Calculated properties

[r²SCAN+rVV10] PbSe2 (space group I4/mcm), (110) surface, top layer a half-occupied layer of Pb, then Se: E_surf = 0.46 J/m2
[r2SCAN] Sc3RhGa3Ge2 (space group P-62m), (10-10) surface, top layer Sc, then Ge: E_surf = 1.19 J/m2